First-principles data

theta-CuGa2 in P4/mmm, (101) surface
functional: r²SCAN
r2SCAN-calculated adsorption energy E_ads for OH: -0.35 eV
r2SCAN-calculated adsorption energy E_ads for OOH: 3.23 eV
r²SCAN relative adsorption energy ΔΔE_ads(OH − OOH): -3.581 eV